Ta3VC4 (#11), biaxially strained by +1% in the (001) plane by PBEsol → DOS within ~0.4 eV of EF 0.387 states/eV per atom, E_strained − E_unstrained 4.066 meV/atom, average of the two in-plane principal stresses (tension taken as positive) 6.215 GPa
KMnP2S7 (#5) by r2SCAN → DOS within ~0.4 eV of EF 0.131 states/eV per atom, spin polarization ratio near the Fermi energy 99.97 %, largest local magnetic moment (spin contribution) 3.679 Bohr magnetons
HfNbP2 (P-6m2) by r2SCAN → DOS within ~0.4 eV of EF 0.406 states/eV per atom
Ti5CoSb2 (#140), biaxially strained by -1.5% in the (100) plane by r2SCAN+rVV10 → DOS within ~0.4 eV of EF 1.136 states/eV per atom
Ta2CrC3 (#12), constrained to the Ta2WC3 lattice by PBE → DOS within ~0.4 eV of EF 0.293 states/eV per atom, spin polarization ratio near the Fermi energy -5.61 %, largest local magnetic moment (spin contribution) 2.504 Bohr magnetons
Pb2FeNbO6 (#225), without spin polarization by rSCAN (remark: doubtful) → DOS within ~0.4 eV of EF 0.425 states/eV per atom
Zr3NbO8 (#38) by PBEsol (remark: doubtful) → DOS within ~0.4 eV of EF 0.302 states/eV per atom
PbV3O8 (#65) by PBE+U → DOS within ~0.4 eV of EF 0.236 states/eV per atom, spin polarization ratio near the Fermi energy 77.27 %, largest local magnetic moment (spin contribution) 1.058 Bohr magnetons
Ti3CN2 (#65) by PBEsol → DOS within ~0.4 eV of EF 0.340 states/eV per atom
FePt2Cu (Pmmm), -2% uniaxial strain along [010] by PBE → DOS within ~0.4 eV of EF 0.680 states/eV per atom, largest local magnetic moment (spin contribution) 3.163 Bohr magnetons
Ru3Ni5Ge2Si2 (#156) by PBE → DOS within ~0.4 eV of EF 0.628 states/eV per atom
Sn4Si4C5Ge3 (#156) by rev-vdW-DF2 → DOS within ~0.4 eV of EF 0.189 states/eV per atom
Ti3Nb3Al2C4 (#156) by LDA → DOS within ~0.4 eV of EF 0.326 states/eV per atom
HfVN2 (#123), ferromagnetic by LDA → DOS within ~0.4 eV of EF 0.728 states/eV per atom, largest local magnetic moment (spin contribution) 0.000 Bohr magnetons
MoSi7C8 (R3m), +0.5% uniaxial strain along [0001] by GFN1-xTB (tight binding) → DOS within ~0.4 eV of EF 0.125 states/eV per atom
Nb8Ni2SnSi (#89), under biaxial strain of +2.25% in the (110) plane, other dimensions fixed by PBEsol → DOS within ~0.4 eV of EF 0.933 states/eV per atom, E_strained − E_unstrained 20.51 meV/atom, average of the two in-plane principal stresses (tension taken as positive) 8.935 GPa